Computed values

bare GaN(10-10) surface, N atom (in C2H6N; bonded to 2 C, and to Ga of the surface) of reacted SiH(NMe2)3 (split into C4H13N2Si (on Ga and N) and C2H6N (on Ga)), surface concentration Γ = 1.01 nm⁻² | r²SCAN on r²SCAN+rVV10 geometries (remark: other products may be lower) | Bader charge of N (ground state): -1.27 e | Bader charge of N (with the core hole, counting its charge): -1.19 e | adsorbate's gain of Bader electrons with the core hole (which overstates the charge transfer): 0.28
cleavage of SiH3Cl* into SiH3* + Cl* on a NiSi2(111) slab terminated by Si and pre-covered by 1.7 PF3 per nm², surface cell area 1.15 nm² | r²SCAN+rVV10//rev-vdW-DF2 (remark: the same calculation in rev-vdW-DF2 missed its lab check on clean surfaces' barriers; any barrier to entering the layer is left out; only an estimate, as no saddle converged) | energy of the transition state relative to the gas-phase reactant: 0.15 eV
interstitial fluorine impurity just beneath the (100) face of molybdenum, F coverage of 1.3 atoms/nm², most favorable site at most 2.15 Å beneath the surface | rev-vdW-DF2 | vibrational frequency of F in the fixed host (lowest of three modes): 139 cm⁻¹ | vibrational frequency of F in the fixed host (middle of three modes): 155 cm⁻¹ | vibrational frequency of F in the fixed host (highest of three modes): 425 cm⁻¹
reaction Rh(CH2CHCHCH2)(Cp)* → Rh(CH2CHCHCH)(Cp)* + H* on Rh(111) precovered with 10.2 O per nm², surface cell area 1.57 nm² | RPBE//rev-vdW-DF2 (remark: an adsorbate's ring lies on the surface, and has nearly left its metal; the reactant is unbound in this method, so this means little) | activation barrier from the adsorbed reactant: 0.23 eV
CH2C(CH)N* on Al/Cu-terminated η2-CuAl(001), Miller indices in the b < c < a setting | rev-vdW-DF2 (remark: the surface itself rearranges) | net Bader charge on the adsorbate: -2.59 e | work function change on adsorption (one adsorbate per 1.23 nm²): 0.17 eV | highest harmonic wavenumber of the adsorbate: 3042 cm-1
Ga dangling bond with N_3 back-bonding and an added H, near the SiO2/Al0.25Ga0.75N interface on the polar faces, cation-polar (0001) Al0.25Ga0.75N/SiO2 interface #1, site 0.6 Å into Al0.25Ga0.75N | HISS (remark: one site in one model; shallow levels aren't counted; a lower structure may be missing; a form with H as a separate proton is probably lower) | stable charge across the gap of Al0.25Ga0.75N: 0.00 e
hydroxylated m-HfO2(-111) (2.3 terminal OH and 2.3 μ-OH per nm²), band of the antisymmetric Hf-O stretch of O bonded to two Hf and Ru (mixed with the antisymmetric Hf-O stretch of O bonded to three Hf and Ru; Ru-C stretch of CH bonded to two C and Ru; one mode per cell) at the reacting site after the step O-H* + RuCp2 → O-Ru(C5H5)* + CpH, cell area 1.3 nm² | r²SCAN+rVV10 (remark: the product may have lower forms; less sure, as it couples to atoms that were held) | share of the named motion in the band: 38 %
gaseous PdCp2, name: bis(cyclopentadienyl)palladium | binary-encounter-Bethe (BEB) theory on Hartree-Fock orbitals with an ωB97M-V threshold (remark: not checked against measurements; a ground state's spin is unsure) | total electron-impact ionization cross section at 50 eV: 25.6 Å² | total electron-impact ionization cross section at 70 eV: 27.1 Å² | total electron-impact ionization cross section at 100 eV: 26.4 Å² | total electron-impact ionization cross section at 200 eV: 21.1 Å² | total electron-impact ionization cross section at 500 eV: 12.5 Å² | total electron-impact ionization cross section at 1000 eV: 7.63 Å²
Si(100)-(2×1), with one Cl on each dimer atom, etch step Cl(g) → Cl (on the site's own Si and its neighbour Si), with the surface's Si-Si (the named bond) parted (the first reaction of Cl• near the Si-Si dimer bond of (*Si)2(*SiCl)SiCl; doped with As; As in place of a subsurface Si, two bonds from the site), 1.18 nm² cell | rev-vdW-DF2//r²SCAN+rVV10 (remark: not checked against measurements; a state is metallic, and so sensitive to the k-mesh; for very heavy doping, and the dopant's effect is uncertain by about 0.1 eV; without the halogen atom's spin-orbit coupling) | reaction energy (from the separated reactants to the product): -2.53 eV
perovskite-type CaTiO3 in which lead replaces 6 of the calcium atoms in 8 formula units, zero-stress SQS, single configuration, sp. gr. Pmm2, pseudocubic c ≥ b ≥ a | DFT-LDA (remark: the same calculation in r2SCAN+rVV10 missed its lab check; functionals give different forms of the perovskite cell; the cell is polar, so this may be a frozen ferroelectric's response; one mode may be slightly unstable) | soft-mode frequency along a: 71 cm-1 | soft-mode frequency along b: 88 cm-1 | soft-mode frequency along c: 123 cm-1 | soft-mode share of the ionic permittivity along a: 0.23 | soft-mode share of the ionic permittivity along b: 0.31 | soft-mode share of the ionic permittivity along c: 0.15
α-aluminum(III) oxide, complex formed by aluminum-site silicon and oxygen-site carbon (Si(Al)–C(O)), charge +1, C1 symmetry, local vibrational mode: the only one, shared by the defect's C and Si | HSE06 at r²SCAN's lattice (remark: its lab check passed, but had no case like this) | harmonic wavenumber: 946 cm-1
monoclinic HfO2(010) between TiN(001) electrodes with 3.7 more O per nm², Ti atom (bonded to 1 H at 1.97 Å and 5 N at 2.02 to 2.17 Å; bonded to the added H; 4.1 Å into the electrode from the electrode's other outer plane) at interstitial H (2.7 Å into the electrode from the electrode's outer plane) in a stack | r²SCAN ΔSCF (remark: atoms' shifts narrowly missed their lab check; one small model of the interface) | core-level Ti 2p3/2 binding energy (from the Fermi level, calibrated to one measured line): 454.80 eV | core-level Ti 2p binding-energy shift (relative to the mean line inside the electrode without the defect): -0.17 eV
germanium-I, complex formed by a fluorine interstitial and gallium at a substitutional site (F(i)–Ga(Ge)), at the measured lattice, charge 0, C1 but nearly Cs symmetry, local vibrational mode: the highest of 2, mainly a stretch of Ge-F | GGA-PBEsol | harmonic wavenumber (64-site cell, one k-point): 497 cm-1
β-trisilicon tetranitride, complex formed by a missing nitrogen atom and silicon-site hafnium (V(N)–Hf(Si)), charge -2, spin 1/2, on the N site with 3 Si at a mean 1.74 Å, about Cs symmetry, nucleus: N with 3 Si at 1.72 to 1.74 Å, 3.6 Å from the atom with the most spin, mean of 2 alike | r²SCAN on HSE06 geometries | quadrupole coupling eQVzz/h of ¹⁴N: -2.27 MHz | net spin on the atom (in its Voronoi cell): 0.039 electrons
cation-codoped polar orthorhombic Hf0.5Zr0.5O2 containing Y (3.12% of cation sites) and P (3.12% of cation sites), fully relaxed, single Hf15Zr15YPO64 SQS | HSE (remark: not checked against measurements) | Hill bulk modulus: 195 GPa | Hill shear modulus: 99 GPa
amorphous Hf2Si2O5N2, reaction Si-O + H2 → Si-H + H-O of one molecule with one Si-O bond, at one 1.63 Å bond picked as typical, with the attacked Si bonded to 1 O and 3 N, and the leaving O to 2 Si at an angle of 132° to the bond, at the transition state | r²SCAN+rVV10 (remark: a learned potential made the glass; the highest of 2 saddles; the attacked bond doesn't fully break; a higher saddle may lie on the way; the search may have missed a lower form) | Bader charge of the attacked Si: 3.06 e | Bader charge of the leaving O: -1.52 e | Bader charge of the molecule's attacking H: -0.70 e | Bader charge of the transferred H: 0.65 e
monoclinic ZrO2 (P21/c), Hf on Zr's site next to Ta on Zr's site, charge 0, spin 1/2, about C1 symmetry, nucleus: Zr with 7 O at 2.05 to 2.29 Å, 3.44 Å from the atom with the most spin | PBEsol on HSE06 geometries (remark: hardly checked against measurements for such a metal; the isotropic part lacks core polarization) | axial ⁹¹Zr hyperfine coupling b (A∥ = a + 2b): 0.89 MHz
non-crystalline In–Ga–Zn oxide with [In]:[Ga]:[Zn] = 2:1:3, In atom (bonded to 5 O at 2.11 to 2.25 Å), sample 4, generated by quenching, no defect introduced | HSE06 on r²SCAN geometries (remark: such values missed their lab check, which had only other elements; a learned potential made the glass) | quadrupole coupling C_Q of ¹¹⁵In: 222 MHz
short-circuited TiN(111)/Hf0.5Zr0.5O2(001)/TiN(111) capacitor with a polar Pca2_1 film and N-terminated electrodes, 8 cation planes thick, ordered alloy, rock-salt TiN strained to fit the film, abrupt single-domain model, polarization counted from cubic fluorite, with 1/2 O removed for each outermost cation at its top interface, polarized toward the top interface, planes counted from the interface that the polarization points away from | r²SCAN+rVV10 (remark: not checked against measurements; an electrode reconstructed) | density of states at the Fermi level in cation plane 7: 0.0027 per eV per cation | density of states at the Fermi level in cation plane 8: 0.037 per eV per cation
reaction Ni(dmap)2* → Ni(dmap)* + dmap* on Ni/Si-terminated NiSi(111) precovered with 5.2 Cl per nm², 1.54 nm² cell, dmap: 1-dimethylamino-2-propoxide | RPBE//rev-vdW-DF2 (remark: the layer rearranges into a higher form than its reference, and a lower one may exist; the search may have missed a lower arrangement of the layer; a lower path may have been missed; the reactant is unbound in this method, so this means little; the top lies below the separated reactants or products) | activation barrier from the adsorbed reactant: -0.07 eV
AlAs:Cd (F-43m, N_Cd = 3.4×10²⁰ cm⁻³, 1.56% of Al sites), neutral dopants in a periodic supercell, undoped r2SCAN lattice parameters, without SOC | r²SCAN (remark: not checked against measurements) | theoretical band gap of the undoped host: 1.808 eV
amorphous Ga-Zn mixed oxide with a molar Ga-to-Zn ratio of 5:1, Ga atom (bonded to 5 O; to 4 O without the defect; 2.71 Å from the defect) at interstitial H (charge -1; as a hydroxyl; nearest metals Ga at 2.3 Å, Ga at 2.6 Å, Ga at 2.7 Å, Zn at 3.0 Å and Ga at 3.2 Å) | r²SCAN (remark: such values missed their lab check; a learned potential made the glass; metals trap two of the electrons; includes a lasting rearrangement of the glass) | quadrupole coupling C_Q of ⁷¹Ga: 11.7 MHz | field-gradient asymmetry η: 0.37
ceria (CeO2) (Fm-3m), Hf on Ce's site | DD-RSH-CAM | lowest stable charge: 0.00 e
non-crystalline In–Ga–Zn oxide with [In]:[Ga]:[Zn] = 1:1:2, O atom (of a hydroxyl; neighbours Ga at 1.87 Å (which has 4 O), In at 2.16 Å (5 O); H at 1.006 Å; 1.01 Å from the defect) at interstitial H (charge +1; as a hydroxyl; nearest metals Ga at 2.5 Å, Zn at 2.6 Å, Ga at 2.7 Å, In at 2.7 Å and In at 2.8 Å) | HSE06 on r²SCAN geometries (remark: such values missed their lab check; a learned potential made the glass; includes a lasting rearrangement of the glass) | quadrupole coupling C_Q of ¹⁷O: 5.84 MHz | field-gradient asymmetry η: 0.38